Formula & Space group & System & Method & Remark & Result & measured \\
\hline
Cu2CdO4 & I4_1/a, No. 88 & temperature: 300 & Boltzmann equation in PET-MAD, on a structure that the potential relaxed and DFT didn't & - & average κL at 300 K (MLIP, BTE) 8.22 W m⁻¹ K⁻¹; BTE-calculated κ_latt in the direction of easiest heat flow at 300 K (ML interatomic potential) 8.50 W m⁻¹ K⁻¹; smallest eigenvalue of κ_lat (ML potential, phonon BTE, T = 300 K) 8.08 W m⁻¹ K⁻¹; lattice thermal conductivity anisotropy ratio κ_max/κ_min at 300 K (BTE, machine-learned potential) 1.05; isotropic average of κl at 300 K in the absence of isotopic disorder (MLFF-based Boltzmann transport calculation) 8.32 W m⁻¹ K⁻¹; avg. phonon linewidth/frequency (300 K, BTE, ML potential) 1.64 % & - \\
TiSiO4 & I4_1/amd, No. 141 & temperature: 300 & Boltzmann equation in PET-MAD, on a structure that the potential relaxed and DFT didn't & - & average κL at 300 K (MLIP, BTE) 10.24 W m⁻¹ K⁻¹; BTE-calculated κ_latt in the direction of easiest heat flow at 300 K (ML interatomic potential) 10.28 W m⁻¹ K⁻¹; smallest eigenvalue of κ_lat (ML potential, phonon BTE, T = 300 K) 10.16 W m⁻¹ K⁻¹; lattice thermal conductivity anisotropy ratio κ_max/κ_min at 300 K (BTE, machine-learned potential) 1.01; isotropic average of κl at 300 K in the absence of isotopic disorder (MLFF-based Boltzmann transport calculation) 10.31 W m⁻¹ K⁻¹; avg. phonon linewidth/frequency (300 K, BTE, ML potential) 1.72 % & - \\
zinc-blende ZnS & F-43m & temperature: 300 & Boltzmann equation in PET-MAD, on a structure that the potential relaxed and DFT didn't & - & average κL at 300 K (MLIP, BTE) 43.85 W m⁻¹ K⁻¹; BTE-calculated κ_latt in the direction of easiest heat flow at 300 K (ML interatomic potential) 43.85 W m⁻¹ K⁻¹; smallest eigenvalue of κ_lat (ML potential, phonon BTE, T = 300 K) 43.85 W m⁻¹ K⁻¹; lattice thermal conductivity anisotropy ratio κ_max/κ_min at 300 K (BTE, machine-learned potential) 1.00; isotropic average of κl at 300 K in the absence of isotopic disorder (MLFF-based Boltzmann transport calculation) 50.10 W m⁻¹ K⁻¹; avg. phonon linewidth/frequency (300 K, BTE, ML potential) 1.84 % & thermal conductivity 0.26 W/(cm K) (zincblende, 300 K) \\
MgAl2SiAs4 & I-42m, No. 121 & temperature: 300 & Boltzmann equation in PET-MAD, on a structure that the potential relaxed and DFT didn't & - & average κL at 300 K (MLIP, BTE) 38.10 W m⁻¹ K⁻¹; BTE-calculated κ_latt in the direction of easiest heat flow at 300 K (ML interatomic potential) 38.40 W m⁻¹ K⁻¹; smallest eigenvalue of κ_lat (ML potential, phonon BTE, T = 300 K) 37.50 W m⁻¹ K⁻¹; lattice thermal conductivity anisotropy ratio κ_max/κ_min at 300 K (BTE, machine-learned potential) 1.02; isotropic average of κl at 300 K in the absence of isotopic disorder (MLFF-based Boltzmann transport calculation) 38.39 W m⁻¹ K⁻¹; avg. phonon linewidth/frequency (300 K, BTE, ML potential) 0.42 % & - \\
Cu3VS4 & P-43m, No. 215 & temperature: 300 & Boltzmann equation in PET-MAD, on a structure that the potential relaxed and DFT didn't & - & average κL at 300 K (MLIP, BTE) 8.30 W m⁻¹ K⁻¹; BTE-calculated κ_latt in the direction of easiest heat flow at 300 K (ML interatomic potential) 8.30 W m⁻¹ K⁻¹; smallest eigenvalue of κ_lat (ML potential, phonon BTE, T = 300 K) 8.30 W m⁻¹ K⁻¹; lattice thermal conductivity anisotropy ratio κ_max/κ_min at 300 K (BTE, machine-learned potential) 1.00; isotropic average of κl at 300 K in the absence of isotopic disorder (MLFF-based Boltzmann transport calculation) 8.38 W m⁻¹ K⁻¹; avg. phonon linewidth/frequency (300 K, BTE, ML potential) 1.76 % & - \\
NaTaVCo2Sb3 & P3m1 & temperature: 300 & Boltzmann equation in PET-MAD, on a structure that the potential relaxed and DFT didn't & - & average κL at 300 K (MLIP, BTE) 3.54 W m⁻¹ K⁻¹; BTE-calculated κ_latt in the direction of easiest heat flow at 300 K (ML interatomic potential) 4.95 W m⁻¹ K⁻¹; smallest eigenvalue of κ_lat (ML potential, phonon BTE, T = 300 K) 0.71 W m⁻¹ K⁻¹; lattice thermal conductivity anisotropy ratio κ_max/κ_min at 300 K (BTE, machine-learned potential) 7.00; isotropic average of κl at 300 K in the absence of isotopic disorder (MLFF-based Boltzmann transport calculation) 3.55 W m⁻¹ K⁻¹; avg. phonon linewidth/frequency (300 K, BTE, ML potential) 1.32 % & - \\
CdAlAsTe & R3m, No. 160 & temperature: 300 & Boltzmann equation in PET-MAD, on a structure that the potential relaxed and DFT didn't & - & average κL at 300 K (MLIP, BTE) 10.42 W m⁻¹ K⁻¹; BTE-calculated κ_latt in the direction of easiest heat flow at 300 K (ML interatomic potential) 11.30 W m⁻¹ K⁻¹; smallest eigenvalue of κ_lat (ML potential, phonon BTE, T = 300 K) 8.68 W m⁻¹ K⁻¹; lattice thermal conductivity anisotropy ratio κ_max/κ_min at 300 K (BTE, machine-learned potential) 1.30; isotropic average of κl at 300 K in the absence of isotopic disorder (MLFF-based Boltzmann transport calculation) 10.63 W m⁻¹ K⁻¹; avg. phonon linewidth/frequency (300 K, BTE, ML potential) 0.93 % & - \\
MgNiO2 & P4/mmm, No. 123 & temperature: 300 & Boltzmann equation in PET-OMat, on a structure that the potential relaxed and DFT didn't & without scattering by spins & average κL at 300 K (MLIP, BTE) 33.02 W m⁻¹ K⁻¹; BTE-calculated κ_latt in the direction of easiest heat flow at 300 K (ML interatomic potential) 34.07 W m⁻¹ K⁻¹; smallest eigenvalue of κ_lat (ML potential, phonon BTE, T = 300 K) 30.92 W m⁻¹ K⁻¹; lattice thermal conductivity anisotropy ratio κ_max/κ_min at 300 K (BTE, machine-learned potential) 1.10; isotropic average of κl at 300 K in the absence of isotopic disorder (MLFF-based Boltzmann transport calculation) 34.27 W m⁻¹ K⁻¹; 300 K lattice thermal conductivity (LTC) along a from the Peierls–Boltzmann equation using a machine-learned potential 34.07 W m⁻¹ K⁻¹ & - \\